Simulation summary

NiAu$_{3}$O$_{6}$ (space group C2/c) by r²SCAN+U -> ΔH$_{f}$ -0.38 eV atom⁻¹
NaLi2In3Se3S3 (space group P31m) by r²SCAN -> ΔH$_{f}$ -1.01 eV atom⁻¹
copper molybdate-III by r²SCAN+U -> density 5.54 g/cm3, energy relative to the most stable decomposition products -12 meV per atom
ordered Bi$_{2}$Se$_{1.5}$S$_{1.5}$ (space group Pmc2$_{1}$) by strained cells' levels (r²SCAN, without spin-orbit coupling) -> electron DP constant 1.9 eV
ZrTiV$_{2}$O$_{6}$ (space group R3) by r²SCAN+U -> cell volume per atom 11.2 Å³ per atom
LuAgMgTe$_{3}$ (space group R3m) by r²SCAN -> density 5.98 g/cm3, energy relative to the most stable decomposition products 29 meV per atom, atomisation energy per atom 3.61 eV atom⁻¹
KNa$_{4}$Ca$_{4}$(AsO$_{4}$)$_{4}$F (space group P1) by r²SCAN -> proportion of the positive part of the thermal expansion coefficient α at room temperature cancelled by phonons with Grüneisen parameter γ < 0, from the r2SCAN functional 1 %, orientationally averaged coefficient of linear thermal expansion α$_{L}$ at room temperature from fully quasiharmonic r²SCAN calculations 19.2 ×10⁻⁶ K⁻¹, abs(mean α$_{L}$ − 17 × 10⁻⁶/K) at room temperature (r²SCAN) 0.3 ×10⁻⁶ K⁻¹
Li$_{2}$ZnSnTe$_{4}$ (space group I$\bar{4}$) by r²SCAN+rVV10 -> density 4.75 g/cm3, energy relative to the most stable decomposition products 2 meV per atom, atomisation energy per atom 2.95 eV atom⁻¹
Ca$_{7}$MgPd (space group F$\bar{4}$3m) by r²SCAN -> energy width of the hyperbolic regime 0.00 eV, CIELAB chroma 6, color coordinate L* 88, red–green coordinate a* 0.00, color coordinate b* 6, lowest plasma energy ħω_p over all polarisations 3.28 eV
Th3Sn2S3 (space group I4/mmm) by r²SCAN+rVV10 -> net magnetic moment μ 0.00 μB per atom
Sb$_{4}$As$_{2}$Te$_{3}$ (space group C2) by r²SCAN+D4 -> ΔH$_{f}$ -0.04 eV atom⁻¹
ordered Hf$_{0.5}$Zr$_{0.5}$O$_{2}$ (space group I$\bar{4}$m2) by HSE06 -> theoretical band-gap energy 5.60 eV